Simulation summary

| formula | space group | functional | result |
|---|---|---|---|
| FeRb₃S₃ | #14 | r²SCAN+rVV10 | elastic modulus c11 36.9 GPa; elastic modulus c12 12.3 GPa; elastic modulus c13 19.9 GPa; elastic modulus c22 30.2 GPa; elastic modulus c23 13.1 GPa; elastic modulus c33 38.4 GPa |
| AuScZr₂ | #71 | r²SCAN | elastic modulus c44 35.8 GPa; elastic modulus c55 53.2 GPa; elastic modulus c66 37.8 GPa |
| CrKO₇V₂ | #13 | r²SCAN+U | elastic modulus c44 69.8 GPa; elastic modulus c55 30.1 GPa; elastic modulus c66 35.5 GPa; elastic modulus c15 -2.1 GPa; elastic modulus c25 -8.9 GPa; elastic modulus c35 -25.1 GPa |
| Fe2Co4GaSi | R-3m | r²SCAN | elastic modulus c11 404 GPa; elastic modulus c12 145 GPa; elastic modulus c13 117 GPa; elastic modulus c33 431 GPa; elastic modulus c44 102 GPa; elastic modulus c14 -38.6 GPa |
| Ba₃La₂Te₆Y | #12 | r²SCAN+rVV10 | elastic modulus c44 40.4 GPa; elastic modulus c55 40.2 GPa; elastic modulus c66 26.8 GPa; elastic modulus c15 -18.8 GPa; elastic modulus c25 18.9 GPa; elastic modulus c35 0.0 GPa |
| C₈H₈O₆Zn | #15 | r²SCAN+rVV10 | elastic modulus c44 9.8 GPa; elastic modulus c55 13.6 GPa; elastic modulus c66 7.5 GPa; elastic modulus c15 0.4 GPa; elastic modulus c25 4.8 GPa; elastic modulus c35 -10.7 GPa |
| PPtSm | #187 | r²SCAN | elastic modulus c11 239 GPa; elastic modulus c12 142 GPa; elastic modulus c13 86.0 GPa; elastic modulus c33 156 GPa; elastic modulus c44 57.3 GPa |
| C₂₄H₁₈CuN₈O₂ | #2 | r²SCAN+rVV10 | elastic modulus c24 3.5 GPa; elastic modulus c25 0.2 GPa; elastic modulus c26 0.3 GPa; elastic modulus c34 13.7 GPa; elastic modulus c35 -3.2 GPa; elastic modulus c36 -2.5 GPa |
| Fe₃NaO₅ | #58 | r²SCAN+U | elastic modulus c11 249 GPa; elastic modulus c12 113 GPa; elastic modulus c13 85.7 GPa; elastic modulus c22 165 GPa; elastic modulus c23 68.2 GPa; elastic modulus c33 277 GPa |
| Cu₄La₃Ni₂ | #12 | r²SCAN | elastic modulus c44 10.5 GPa; elastic modulus c55 19.7 GPa; elastic modulus c66 11.8 GPa; elastic modulus c15 -4.8 GPa; elastic modulus c25 -18.8 GPa; elastic modulus c35 -5.2 GPa |
| GaHfTa | #46 | r²SCAN | elastic modulus c44 98.8 GPa; elastic modulus c55 132 GPa; elastic modulus c66 124 GPa |
| MgPd7 | Fm-3m | r²SCAN | elastic modulus c11 200 GPa; elastic modulus c12 147 GPa; elastic modulus c44 74.0 GPa |